Compound; Symmetry; Functional; Result; experimental value
Ba12HfO8(O2)6; I4/mmm; r²SCAN; "density 5.94 g/cm³; energy above competing phases 37 meV/atom; cohesive energy 5.15 eV/atom"; -
KScOF2; P4/mmm; r²SCAN; "density 3.25 g/cm³; energy above competing phases 111 meV/atom; cohesive energy 5.45 eV/atom"; -
BaSr8CaSi4Se8; Pmn21; r²SCAN; "density 4.07 g/cm³; energy above competing phases 37 meV/atom; cohesive energy 4.42 eV/atom"; -
ordered WTe0.25S1.75; R3m; r2SCAN+D4; "density 7.72 g/cm³; energy above competing phases 20 meV/atom"; -
Ti2GeN; P63/mmc; r²SCAN; "density 5.94 g/cm³; energy above competing phases 24 meV/atom; cohesive energy 5.81 eV/atom; states at Fermi level 0.50 per eV per atom"; -
YO(O2); C2/m; r2SCAN+rVV10; "density 3.98 g/cm³; cohesive energy 5.54 eV/atom"; -
MgMoTeO6; P21212; r2SCAN+rVV10; "density 4.91 g/cm³; energy above competing phases 11 meV/atom; cohesive energy 5.10 eV/atom"; -
Mg3Pt5Be; P-62m; r²SCAN; "density 13.21 g/cm³; energy above competing phases 35 meV/atom; cohesive energy 4.94 eV/atom; states at Fermi level 0.35 per eV per atom"; -
RhBi2; I4/mmm; r2SCAN+rVV10; "density 11.96 g/cm³; energy above competing phases 101 meV/atom; cohesive energy 3.73 eV/atom; states at Fermi level 0.52 per eV per atom"; RhBi2 (α, P21/c): density = 11.86 g/cm³ (pycnometric)
In2Se2S; P3m1; r2SCAN+rVV10; "density 5.45 g/cm³; cohesive energy 3.42 eV/atom"; -
CuNiP2O7; C2; r2SCAN+U; "density 4.21 g/cm³; energy above competing phases 18 meV/atom"; -
NbMnSi; P-62m; SCAN; "density 6.85 g/cm³; states at Fermi level 0.54 per eV per atom"; -
ScPtAs; F-43m; r²SCAN; "density 9.08 g/cm³; energy above competing phases 16 meV/atom; cohesive energy 5.45 eV/atom; states at Fermi level 0.00 per eV per atom"; -
Ti8C7N; Fm-3m; r²SCAN; "density 4.97 g/cm³; energy above competing phases -4 meV/atom; cohesive energy 7.10 eV/atom; states at Fermi level 0.16 per eV per atom"; -
CsBaTi5NbSb8; Fmm2; r2SCAN+rVV10; "density 6.43 g/cm³; cohesive energy 4.20 eV/atom; states at Fermi level 0.363 per eV per atom"; -
NaOH·H2O; P21/c; r2SCAN+rVV10; "density 1.90 g/cm³; energy above competing phases -12 meV/atom; cohesive energy 3.60 eV/atom"; NaOH(H2O) (Pbca): density = 1710 kg/m³